Calculated properties

[PBEsol] Ba2S3 [I41md], +4.5% uniaxial strain along [001]: hole mass (harmonic mean over directions) = 1.339 m_e, energy relative to the unstrained cell = 8.817 meV/atom, uniaxial stress, positive in tension = 2.202 GPa
[rev-vdW-DF2] HfTiO4 [P-42_1m, no. 113], uniaxially strained by -0.5% along [100]: hole mass (harmonic mean over directions) = 2.187 m_e, energy relative to the unstrained cell = 0.111 meV/atom, uniaxial stress, positive in tension = -0.688 GPa